First-principles data

According to SevenNet-l3i5 (machine-learned potential), Ni4GeSi (Pmc21) has a heat of formation of -0.45 eV atom⁻¹.
At the r2SCAN meta-GGA level, trigonal Ga₂InScO₆ (#164) shows a hole effective mass (harmonic mean over directions) of 2.354 m₀, a Voigt–Reuss–Hill shear modulus of 87.40 GPa, a Young's modulus (Voigt–Reuss–Hill average) of 229.0 GPa, a second-order elastic constant C11 of 307.9 GPa and a second-order elastic constant C12 of 159.5 GPa.
According to GFN1-xTB (tight binding), GeSi5N8 (Pm) (+3% biaxial strain in the (001) plane) has a conduction-band effective mass of 1.04 m₀.
According to PET-OMat-S+D3(BJ) (machine-learned potential), orthorhombic Cd₄PTe₂Br (#25) (+0.8% [100] uniaxial strain) has a volume of 32.3 Å³/atom.